{"compound": "H-terminated Ge(001)-(2×1)", "system": "reaction GeH4(g) + H* → GeH3* + H2(g) (exchange with a surface group; the molecule's Ge atom gives one of its own H atoms to the leaving group, and takes the surface's) at a surface Sn atom next to Ge, lateral cell area of 2.56 nm²", "method": "rev-vdW-DF2//r2SCAN+rVV10", "remark": "not checked against measurements; the path's product lies well above the lowest", "reaction energy with both reactants and products at infinite separation [eV]": 0.35, "reaction energy ΔE, separated reactants → adsorbed products (before desorption) [eV]": 0.31, "energy cost of desorbing the gaseous product from the surface [eV]": 0.04}
{"compound": "RuTi", "space_group": "Pm-3m, no. 221", "system": "lithium diffusion via vacancies, substituting for Ru, as a complex with a vacant Ru site", "method": "optB86b-vdW on r2SCAN geometries", "remark": "not checked against measurements; an upper bound; activation energies built on it missed their lab check", "3D migration barrier [eV]": 4.03, "highest saddle-point energy for solute jumps, relative to the most stable solute–vacancy pair [eV]": 2.54}